Simulation summary

crystal	symmetry	case	method	remark	result
bare monoclinic-phase HfO2 (-111) substrate	-	I atom (bonded to Hf of the surface; accepting an H bond from O) of reacted HI (split into I (on Hf) and H (on O)), surface concentration Γ = 0.76 nm⁻²	r2SCAN on r2SCAN+rVV10 geometries	other products may be lower	Bader atomic charge q(I) in the electronic ground state -0.65 e; Q_Bader of I (final state, incl. core-hole charge) 0.07 e; increase in the adsorbate's Bader electron population with the core hole (an overestimate of the charge transfer) 0.27
bare (101) surface of anatase TiO2	-	reaction Ti(OiPr)4 → Ti(OiPr)3* + OiPr* (dissociative adsorption), in-plane supercell area 1.16 nm²	r2SCAN+rVV10	not checked against measurements	adsorption energy before reaction (negative if bound) -2.59 eV; reaction energy with the separated reactants as the zero of energy, to the product -2.74 eV; reaction energy for the lowest-energy site found, from separated reactants to product -3.11 eV
HZO (HfZrO4)	Pc	Si_Hf–O_i center, polar orthorhombic phase, Hf and Zr in alternate (001) planes, charge +2, at a 4-fold site of O, C1 symmetry, atom: the defect's O with the shorter distance to its nearest O, with 1 O, 1 Si and 1 Zr as neighbours	r2SCAN	-	largest wavenumber from the one-atom partial Hessian (rest of the lattice frozen) 674 1/cm; Einstein wavenumber along the intermediate principal axis (all other atoms fixed) 587 1/cm; Einstein wavenumber along the softest principal axis (all other atoms fixed) 289 1/cm
AlN(0001), with three F for every four top Al atoms	-	N atom (bonded to 2 C and Si, and to Al of the surface) of intact adsorbed SiMe3(NMe2), coverage 1.00 per nm²	r2SCAN+rVV10	the slab has an unscreened polarization field; a bond of the surface opens	distance from N to its nearest bonded C neighbour 1.51 Å; distance from N to its farthest bonded C neighbor 1.52 Å; N–Si bond length 1.91 Å; N–Al(surf) bond length 2.08 Å; vertical offset Δz from the highest non-H atom of the pre-adsorption surface 0.5 Å
reaction Al(CH3)3* → Al(CH3)2* + CH3* on Al-terminated θ-CuAl2(001) precovered with 2.2 Me-amd per nm²	-	1.83 nm² cell, Me-amd: N,N'-dimethylacetamidinate	rev-vdW-DF2	the layer has a lower arrangement that the search missed	transition-state Al–C bond length for the bond being broken 2.72 Å; TS imaginary mode frequency with a frozen slab (absolute value) 91 1/cm; Q_ads^TS (Bader, net) -0.77 e; zero-point energy correction to the forward activation energy 0.03 eV
a-In–Ga–Zn–O with cation ratio In:Ga:Zn = 3:1:1	-	In atom (bonded to 5 O; 2.63 Å from the defect) at an O vacancy (charge +2; the missing O was bonded to 3 In and 1 Zn; nearest metals Zn at 2.1 Å, In at 2.3 Å, In at 2.4 Å, In at 2.6 Å and Ga at 3.8 Å)	r2SCAN	such values missed their lab check, which had only other elements; a learned potential made the glass	¹¹⁵In C_Q -276 MHz; η_Q 0.16
ZrO2 in the polar orthorhombic Pca2_1 phase	-	(101) orientation, -1% biaxial strain, uniform P reversal, +P → tetragonal → -P	r2SCAN	not checked against measurements	activation barrier for ferroelectric switching 44.1 meV per formula unit; P_sp (half the switching charge along c) 54.2 μC/cm2
clean (111) surface of rhodium	-	band of the Mo-Cl stretch of Cl bonded to Mo (one mode per cell) at the reacting site before the step MoO2Cl* → MoO2* + Cl* (earlier: MoO2Cl2 dissociates at its bond to Cl), 1.0 nm² per periodic cell	rev-vdW-DF2	-	mean bond distance of the stretching bonds 2.267 Å
reconstructed amorphous Si3N4 with NH2 and NH, plus 3.4 HF per nm²	-	recoil ejection of SiF(NH2) from the surface, SiF(NH2) launched as a whole along the outward normal, its Si having 2 bonds to surface N and lying 2.02 Å below the outermost atom, 1.16 nm² surface cell, T = 0 K	RPBE on r2SCAN geometries	not checked against measurements; a learned potential made the glass	unrelaxed removal energy of neutral SiF(NH2) (all atoms fixed) 7.21 eV
Nb on Hf's site near the interface of monoclinic HfO2(001) on amorphous SiO2	-	1.0 Å into the monoclinic HfO2 layer from interface 2, 7-fold coordinated by O	r2SCAN	one site in one model; the same calculation in HSE06 missed its lab check	U_eff (q = 0) 0.85 eV
a-GaZnO (Ga:Zn = 1:1)	-	Zn atom (bonded to 4 O and 1 H; to 4 O without the defect; 1.82 Å from the defect) at interstitial H (charge -1; as H on metal; nearest metals Zn at 1.6 Å, Zn at 1.8 Å, Ga at 2.9 Å, Zn at 3.2 Å and Zn at 3.3 Å)	r2SCAN	not checked against measurements; a learned potential made the glass; usually not the lowest form at this charge; without the cell's charged background, about 0.2 eV higher per unit of positive charge; with the core hole its sign may differ	initial-state Zn 1s core-level binding energy shift relative to the Zn average in the defect-free film -0.50 eV; initial-state Zn 1s core-level binding energy shift relative to the same atom in the defect-free structure -0.12 eV
Si–Si bond rupture in aqueous medium with OH⁻ as the etching species (silicon represented by the cluster Si(SiH3)F2–SiH3)	-	extra explicit waters: 6, etchant: 1 M, mechanism: associative	ωB97M-V/C-PCM//B3LYP-D4	this method missed its lab check	Gibbs free energy of the reactant complex relative to the separated reactants at 25 °C 19.9 kJ/mol; ΔG for forming the first intermediate, an adduct, from the separate reactants at 25 °C -53.4 kJ/mol; ΔG of the second intermediate vs. separated reactants (bond broken, new group bound to the center, 25 °C) -21.3 kJ/mol; TS3 Gibbs energy vs. free reactants (2 H transfers, 25 °C) -15.8 kJ/mol; ΔG_PC relative to isolated reactants (T = 25 °C) -167.3 kJ/mol
intermediate 2 of the SiF3-OSiH3 + HF2⁻ reaction in water (Si–O scission, cluster model of SiO2)	-	4 further explicit waters, etchant at 1 mol/L, associative path; at this point: adduct	ωB97M-V/SMD//B3LYP-D4	-	Wiberg bond order between the central Si and the leaving O 0.40; intrinsic atomic orbital partial charge on the central silicon atom 2.00 e; intrinsic atomic orbital (IAO) charge of the departing oxygen -0.86 e
a-InZnO (In:Zn = 5:1)	-	O atom (of a hydroxyl; neighbours In at 2.24 Å (which has 6 O), In at 2.42 Å (5 O), In at 2.51 Å (5 O); H at 0.971 Å; 0.97 Å from the defect) at an O vacancy holding two H (charge +2; as one H on metal and a hydroxyl; the missing O was bonded to 3 In; nearest metals In at 2.0 Å, In at 2.3 Å, In at 2.7 Å, Zn at 2.8 Å and In at 3.5 Å)	LAK on r2SCAN geometries	such values missed their lab check; a learned potential made the glass	¹⁷O NMR quadrupolar coupling parameter C_Q -6.57 MHz; η_Q 0.49
substitutional In at the Ni site 1.4 Å below the Al-terminated NiAl(100) surface	-	In does not stay on-site when relaxed	RPBE on rescaled rev-vdW-DF2 geometries	the same calculation in rev-vdW-DF2 missed its lab check on pure metals; the clean slab may be magnetic; metastable, as the impurity lies over 1 eV lower away from the site	substitutional formation energy E_f (μ_In from gaseous InH3 minus 3/2 H2, μ_Ni from ferromagnetic solid Ni) 0.55 eV
cubic yttrium oxide	-	F_O–Hf_Y center, charge -2, spin 1, on the Y site with 6 O at a mean 2.28 Å, about C1 symmetry, nucleus: Y with 6 O at 2.24 to 2.39 Å, 3.79 Å from the atom with the most spin	PBEsol on HSE06 geometries	-	atomic spin population (Voronoi partitioning) 0.128 electrons
4H-silicon carbide	P63mc	pair made of C on the Si site and vanadium incorporated on the Si sublattice, 4H polytype, charge -1, spin 1, on the quasi-cubic site of Si and the quasi-cubic site of Si, about C1 symmetry, nucleus: Si with 4 C at 1.83 to 1.90 Å, 3.13 Å from the atom with the most spin	r2SCAN on HSE06 geometries	the isotropic part lacks core polarization	²⁹Si a_iso -24.0 MHz; anisotropic HF interaction constant b for ²⁹Si (defined by A∥ = a + 2b) -0.93 MHz
a-In–Ga–Zn–O with cation ratio In:Ga:Zn = 2:1:1	-	Zn atom (bonded to 5 O; to 4 O without the defect; 3.43 Å from the defect) at an O vacancy with one H 2.2 Å away (charge -1; as H on metal; the missing O was bonded to 1 In and 2 Ga; the metals nearest to the vacant site are Ga at 1.0 Å, Ga at 1.8 Å, In at 2.7 Å, In at 3.0 Å and Zn at 3.4 Å)	r2SCAN	such values missed their lab check; a learned potential made the glass; metals trap two of the electrons, and in HSE06 such forms are almost never as stable as charge +1	⁶⁷Zn NMR quadrupolar coupling parameter C_Q -28.6 MHz; η_Q 0.89
Pca2₁ HfO2 with Si on 6.25% and Ti on 6.25% of the cation sites	-	at zero stress, single quasirandom Hf28Si2Ti2O64 supercell without domain walls, tensor axes: 1 long axis, 3 along P (P = 0 in fluorite)	r2SCAN+rVV10	not checked against measurements; the polar phase is strongly distorted	effective d33,f of a film clamped by its substrate, along c -7.40 pm/V
diffusion of the interstitial N in bulk tetragonal MoSi2	-	-	r2SCAN+rVV10	the same calculation in r2SCAN missed its lab check	migration energy 1.03 eV
dimerized Si0.5Ge0.5(100)-(2×1) with all dimer atoms singly capped by hydrogen	-	etch step H2O2(g) → H2O (near the surface, with no covalent bond to it) + O (on a further Ge and its neighbour Si), with the surface's Ge-Si parted (the first reaction of H2O2 near the Si-Si back bond of (*GeH)(*Si)2SiH), near the site: one Si that starts bonded to Si at 2.35, Ge at 2.38, Ge at 2.40 and Ge at 2.41 Å, 1.22 nm² cell	HSE06-D3(BJ)//r2SCAN+rVV10	its k-points omit Γ, so the gap may be too wide; one random arrangement of the alloy	computed thin-slab energy gap before the reaction step, taking surface states into account 2.07 eV; vacuum-referenced highest occupied eigenvalue of the slab prior to the step -5.27 eV; vacuum-aligned LUMO level of the starting slab -3.20 eV; computed HOMO–LUMO gap of the thin slab with the reaction products adsorbed, including surface states 0.62 eV
a-GaZnO (Ga:Zn = 5:1)	-	O atom (bonded to 3 Ga; 3.08 Å from the defect) at an O vacancy (charge 0; the missing O was bonded to 3 Ga; nearest metals Ga at 1.5 Å, Ga at 1.5 Å, Ga at 2.4 Å, Ga at 2.9 Å and Ga at 3.3 Å)	r2SCAN	not checked against measurements; a learned potential made the glass; with the core hole its sign may differ	initial-state O 1s core-level binding energy shift relative to the O average in the defect-free film -0.81 eV; initial-state O 1s core-level binding energy shift relative to the same atom in the defect-free structure -0.10 eV
YAl3N4	Cm	Pd on Al's site, an ordered alloy, on the 2a site with 4 N neighbours at a mean 1.95 Å	r2SCAN with HSE06 band edges	-	zero-phonon line energy E_ZPL for capture of a hole by the defect with charge -1 1.93 eV; reorganization energy for hole capture by the q = -1 defect 0.53 eV; average phonon energy ⟨ħω⟩ for hole trapping at a defect of charge -1 57 meV; lower bound to the Huang-Rhys S factor for hole capture at a centre in charge state -1 9.3; classical barrier height E_b for nonradiative h⁺ capture at q = -1 0.92 eV; emission FWHM at 300 K for hole capture in charge state -1 0.46 eV
2H-phase MoTe2 (P63/mmc) with 1.56% N-for-Te substitution (dopant concentration 4.1×10²⁰ cm⁻³)	-	layered bulk, neutral dopants in a periodic supercell, undoped r2SCAN+rVV10 lattice parameters, without SOC	LAK on r2SCAN+rVV10 geometries	not checked against measurements; the valence band edge is ill-defined	change in energy with doping of the lowest level split from the top of the valence band, for minority spin -0.239 eV; minority-spin spectral weight of the lowest level of the split valence band edge 46 %; minority-spin VB edge shift (doped − undoped), second-lowest split level 0.339 eV; minority-spin spectral weight carried by the second-lowest level arising from the splitting of the valence band maximum (VBM) 49 %
pristine (100) face of MgO	-	ordered monolayer of the carboxylic acid C13H26O2 (R-COOH → RCOO* + H*, R = dodecyl, H* on a surface anion), coverage 4.55 molecules nm⁻², 2 per surface cell	rev-vdW-DF2	this kind of calculation missed its lab check; such tilts were far too large	mean θ_tilt (tail axis to surface normal) 36.5 deg
Al2O3 film on the Al0.25Ga0.75N(0001) substrate	-	O atom (bonded to 3 Al at 1.82 to 1.85 Å; 1.5 Å from the defect's centre; 3.7 Å into the amorphous Al2O3 from the interface at the Ga face (0001) of Al0.25Ga0.75N) at an O vacancy (charge +2; 2.7 Å into the amorphous Al2O3 from the interface at the Ga face (0001) of Al0.25Ga0.75N) in a stack	HSE06 ΔSCF	atoms' shifts narrowly missed their lab check; one small model of the interface; the glass has partly ordered	ΔBE (O 1s, same atom, with defect minus without) 2.73 eV
rhodium aluminide (RhAl)	Pm-3m	Mo_Rh center	RPBE on r2SCAN geometries	not checked against measurements	defect formation energy of dissolved Mo, chemical potentials fixed by bulk Mo and bulk Rh 2.05 eV
silicon (Si)	-	In_Si–Te_Si center, most stable configuration of each charge state	HSE06	a charge isn't stable at this strain	E_f(ε) − E_f(0) for charge state q = 0, biaxial strain ε = -2% in the (001) plane, most favorable orientation 300 meV; E_f(ε) − E_f(0) for charge state q = 0, biaxial strain ε = +2% in the (001) plane, most favorable orientation -405 meV
amorphous In-Ga-Zn oxide (In:Ga:Zn = 3:2:1)	-	In atom (bonded to 6 O; 2.76 Å from the defect) at an O vacancy (charge +2; the missing O was bonded to 1 In, 2 Ga and 1 Zn; nearest metals Zn at 2.4 Å, Ga at 2.5 Å, In at 2.8 Å, Ga at 2.9 Å and Ga at 3.5 Å)	LAK on r2SCAN geometries	such values missed their lab check, which had only other elements; a learned potential made the glass	¹¹⁵In C_Q 266 MHz
O-modified TiN(100) (22.4 O nm⁻² added to the bare surface)	-	recoil ejection of Ti from the surface, primary knock-on atom Ti, 2.15 Å deeper than the outermost atom, 5 Ti–O bonds to the slab, directed along the normal toward vacuum, 0.71 nm² cell, 0 K	RPBE on r2SCAN geometries	not checked against measurements; the free atom's calculated spin isn't the real one's	unrelaxed removal energy of neutral Ti (all atoms fixed) 13.07 eV
(101) face of alpha-cristobalite SiO2 carrying 4.9 hydroxyls per square nanometre as single silanols	-	C atom (bonded to 3 H and C; one of 3 alike) of intact adsorbed Y(EtCp)3, surface concentration Γ = 0.61 nm⁻²	r2SCAN ΔSCF on r2SCAN+rVV10 geometries	its lab check passed, but had no case like this	C 1s core ionization energy (relative to the vacuum level of the surface with no adsorbate, calibrated using one experimental peak) 289.89 eV
single Cd atom on free-standing ML h-BN with an N-rich 5-7 tilt grain boundary (N-N bonds, misorientation 21.8°)	-	at the energy maximum along the penetration reaction coordinate	r2SCAN+rVV10	-	height above the mid-plane of the sheet 0.05 Å; Bader partial charge of cadmium 1.05 e; local magnetic moment on the Cd atom from Hirshfeld partitioning 0.00 μ_B; net spin magnetization 0.0 μ_B; nearest-neighbour Cd–N distance 1.99 Å; nearest-neighbour Cd–B distance 2.32 Å